Calculations on the (101) ZnAl3SnN5 surface (I-4, no. 82) with r2SCAN meta-GGA (remark: may be polar) yield a specific surface energy of 2.40 J m-2.